{"compound": "ZnAuPd₂", "space_group": "P4/mmm", "method": "PBEsol", "density of states within about 0.4 eV of the Fermi energy [states/eV per atom]": 0.581, "isotropic shear modulus μ (Hill approximation) [GPa]": 36.78, "Young's modulus (Voigt–Reuss–Hill average) [GPa]": 103.1, "elastic stiffness c11 [GPa]": 213.9, "elastic stiffness c12 [GPa]": 130.4, "elastic stiffness c13 [GPa]": 174.7}
{"compound": "ZrHf₄C₅", "space_group": "I4/mmm", "system": "neutral interstitial Hf, 50 atoms per supercell", "method": "HSE06", "density of states within about 0.4 eV of the Fermi energy [states/eV per atom]": 0.119}
{"compound": "NpSi₃", "space_group": "P4/mmm", "system": "substitutional Ti impurity at the Np site, site fraction 1/8", "method": "r2SCAN", "density of states within about 0.4 eV of the Fermi energy [states/eV per atom]": 0.672, "DOS spin polarization near EF [%]": 7.19, "cell spin magnetic moment [μ_B]": 3.051, "max. atomic spin moment ms [μ_B]": 3.011}
{"compound": "Ti2AgAl3", "space_group": "R-3m", "system": "neutral Ag vacancy, 24-atom cell", "method": "PBEsol", "density of states within about 0.4 eV of the Fermi energy [states/eV per atom]": 0.790, "DOS spin polarization near EF [%]": -16.91}